DFT results

With r2SCAN, we obtain for monoclinic Ho$_4$O$_7$BCl (No. 14) a formation energy of -3.64 eV per atom.
Calculations on triclinic NbCuO$_3$Cl (No. 2) with r²SCAN shifted to the HSE06 gap yield a refractive index at long wavelengths of 2.10, an electronic permittivity of 4.39, a refractive index at 589 nm of 2.17, a birefringence at long wavelengths of 0.201, a birefringence at 589 nm of 0.216 and a Abbe number of 17.
Calculations on LaNiSb (F-43m) with r2SCAN yield a nearest neighbours (La–Ni) of 2.86 Å and a nearest neighbours (Ni–Sb) of 2.86 Å.
Calculations on tetragonal CuNi$_2$Cr (No. 123) with r2SCAN yield an absorption of a small sphere in water (400 to 700 nm) of 11 μm²/μm³ and an absorption of a small sphere in water (700 to 1350 nm) of 3.0 μm²/μm³.